First-principles data

HSE06 on r²SCAN geometries run on hexagonal SiC in #186, C_i at the C-terminated core of the 90° Shockley partial of a basal-plane dislocation, 4H polytype, Burgers vector 1/3⟨1-100⟩, line along ⟨11-20⟩, glide plane (0001), core structure: glide set, with the double-period reconstruction, one defect per 12.3 Å of line (remark: the same calculation in r2SCAN missed its lab check in Si) finished: binding energy to the dislocation (positive if they attract, charge 0) = 5.49 eV, binding energy to the dislocation (positive if they attract, charge -1) = 5.94 eV
transition-state theory on r²SCAN+rVV10 run on bare TiN(100) slab, MoO2Cl2 adsorbed on a full inhibitor layer of HCOOH (bound by HCOOH → CHO2* + ½ H2; 5.6 per nm²), 1.78 nm² supercell, gas pressure 10 Pa (remark: not checked against measurements; with estimated vibrations) finished: log10 of the equilibrium fractional coverage by the intact molecule, ignoring reactions (400 °C) = -8.9
ωB97X-D3(BJ) run on gas-phase ligand-exchange reaction TaBr5 + SiH2Cl2 → TaHBr4 + SiHBrCl2 finished: activation entropy at 298 K and 1 bar (from separated reactants, singlet path) = -178.1 J/(mol K), zero-point contribution to the activation enthalpy (from separated reactants, singlet path) = 3.5 kJ/mol
optB88-vdW//rev-vdW-DF2 run on the reaction C2H4* → CH2CH* + H* on Al/Ni-terminated NiAl(110) precovered with 6.4 Al(CH3) per nm², 0.94 nm² cell (remark: not checked against measurements; the layer rearranges into a higher form than its reference, and a lower one may exist) finished: reaction energy (each species adsorbed separately) = 0.88 eV
r²SCAN+rVV10 run on a 3-atom Cu cluster on hydroxylated monoclinic HfO2(-111), with 2.3 terminal OH and 2.3 bridging OH per nm², lowest heaped or upright form finished: shortest Cu-Cu distance within the cluster = 2.31 Å, shortest distance to a surface O atom = 1.99 Å, net Bader charge on the cluster = 0.13 e, net Hirshfeld spin moment on the cluster = 0.7 μB, adhesion energy against the free cluster frozen in this shape (positive if bound) = 3.04 eV
r²SCAN-D4//PBE0-D3(BJ) run on gas-phase reaction Hf(NHtBu)(NMe2)3 → Hf(NH2)(NMe2)3 + Me2C=CH2 (remark: not checked against measurements) finished: activation enthalpy at 298 K (one step) = 277.9 kJ/mol
a collision-limit estimate on ωB97M-V//PBE0-D3(BJ) run on gas-phase reaction InBr2 → InBr + Br (remark: not checked against measurements) finished: log10 of an upper bound on the high-pressure rate constant in s⁻¹ (200 °C) = 0.2, log10 of an upper bound on the high-pressure rate constant in s⁻¹ (300 °C) = 2.8, log10 of an upper bound on the high-pressure rate constant in s⁻¹ (400 °C) = 4.6
r²SCAN on r²SCAN+rVV10 geometries run on clean Rh(111), intact adsorbed SiMe3(OMe), coverage 1.01 × 10¹⁴ cm⁻² finished: work function with the adsorbate = 3.90 eV
r²SCAN-D4//ωB97X-D3(BJ) run on reaction Si2H4(g) + e⁻ → SiH2⁺(g) + SiH2(g) + 2e⁻, parent molecule: disilene (remark: not checked against measurements) finished: thermochemical threshold energy at 0 K = 11.86 eV
PBEsol on rescaled r²SCAN geometries run on W in Im-3m, F migration by the interstitial mechanism (remark: not checked against measurements) finished: migration barrier for diffusion in three dimensions (without zero-point energy) = 0.33 eV, migration barrier for diffusion in three dimensions (with zero-point energy from r2SCAN) = 0.31 eV
r²SCAN+rVV10 run on free-standing wurtzite (P6_3mc) AlN(0001) slab with 6 cation layers, 2×2 supercell, 4 F⁻ adsorbed on the positive surface and as many H⁺ on the negative surface per 33 Å² cell (remark: not checked against measurements) finished: mean bond length in cation layer 1 (counted from the polarization's positive face) = 1.962 Å, mean bond length in cation layer 2 (counted from the polarization's positive face) = 1.894 Å, mean bond length in cation layer 3 (counted from the polarization's positive face) = 1.893 Å, mean bond length in cation layer 4 (counted from the polarization's positive face) = 1.893 Å, mean bond length in cation layer 5 (counted from the polarization's positive face) = 1.894 Å, mean bond length in cation layer 6 (counted from the polarization's positive face) = 1.881 Å
B2GP-PLYP-D3(BJ)//ωB97X-D3(BJ) run on electron-induced loss of a singly charged chlorine cation from gas-phase MoOCl(NH2) leaving neutral MoO(NH2) and 2 free electrons (remark: not checked against measurements; a ground state's spin is unsure) finished: thermochemical threshold energy at 0 K = 17.35 eV